First-principles data

Formula, Case, Functional, Remark, Result
added S atom at a regular Si-Si bond near the SiO2/Si(001) interface, 0.2 Å from interface 2 on the amorphous SiO2 side, hybrid DFT (HSE06), one site in one model; includes a wider rearrangement of the stack; not checked against measurements, binding energy (positive if bound) relative to a free S atom (charge 0 before and after) 2.32 eV; binding energy (positive if bound) relative to a free S atom (Fermi level at the VBM of Si) 2.32 eV; binding energy (positive if bound) relative to a free S atom (Fermi level at mid-gap of Si) 2.32 eV; binding energy (positive if bound) relative to a free S atom (Fermi level at the CBM of Si) 2.32 eV
V_O with added S near the a-SiO2/a-InGaZnO4 interface, 1.3 Å from interface 1 on the amorphous InGaZnO4 side, DFT (r2SCAN), one site in one model; a lower structure may be missing; the passivant doesn't stay bonded at the defect; includes a wider rearrangement of the stack; an unsure charge correction; its depth differs with its charge; not checked against measurements, binding energy (positive if bound) relative to a free S atom (Fermi level at the VBM of amorphous InGaZnO4) 7.18 eV; binding energy (positive if bound) relative to a free S atom (Fermi level at mid-gap of amorphous InGaZnO4) 4.16 eV
oxygen vacancy with added sulfur near the interface between HfO2 and (001) silicon, d = 0.3 Å from interface 1 (upper Si(001)/a-HfO2 interface) into amorphous HfO2, DFT (r2SCAN), one site in one model; a lower structure may be missing; includes a wider rearrangement of the stack; not checked against measurements, binding energy (positive if bound) relative to a free S atom (charge +2 before and after) 6.19 eV
V_O–S pair near the amorphous SiO2/1L MoS2 heterointerface, 1.8 Å from interface 1 on the amorphous SiO2 side, HSE06+D3(BJ), one site in one model; includes a wider rearrangement of the stack; not checked against measurements, binding energy (positive if bound) relative to a free S atom (Fermi level at the VBM of monolayer MoS2) 4.75 eV
an O vacancy with added S near the interface of amorphous HfO2 on amorphous In2O3, 0.6 Å into the amorphous In2O3 from interface 1, hybrid DFT (HSE06), one site in one model; a lower state of another sort isn't counted; a lower structure may be missing; the passivant doesn't stay bonded at the defect; includes a wider rearrangement of the stack; not checked against measurements, binding energy (positive if bound) relative to a free S atom (Fermi level at the VBM of amorphous In2O3) 10.32 eV; binding energy (positive if bound) relative to a free S atom (Fermi level at mid-gap of amorphous In2O3) 6.25 eV
V_O–S complex near the Al2O3/cation-terminated In0.5Ga0.5As(001) interface, "0.1 Å below interface 1 on the In0.5Ga0.5As side, top Al2O3/cation-terminated In0.5Ga0.5As(001) interface", DFT (r2SCAN), one site in one model; includes a wider rearrangement of the stack; not checked against measurements, binding energy (positive if bound) relative to a free S atom (charge 0 before and after) 3.63 eV; binding energy (positive if bound) relative to a free S atom (Fermi level at the VBM of In0.5Ga0.5As) 3.63 eV; binding energy (positive if bound) relative to a free S atom (Fermi level at mid-gap of In0.5Ga0.5As) 3.63 eV; binding energy (positive if bound) relative to a free S atom (Fermi level at the CBM of In0.5Ga0.5As) 3.63 eV
Si dangling bond (backed by three C) with added S near the interface of nitrided SiO2 on the polar faces of 4H-SiC, "interface 1, nitrided SiO2 against the Si face ((0001)) of 4H-SiC, 0.7 Å into the 4H-SiC", hybrid DFT (HSE06), "one site in one model; the site was built around H, so may be tight; a lower structure may be missing; the passivant also bonds to other atoms; not checked against measurements", binding energy (positive if bound) relative to a free S atom (charge +1 before and after) 2.32 eV; binding energy (positive if bound) relative to a free S atom (Fermi level at the VBM of 4H-SiC) 2.32 eV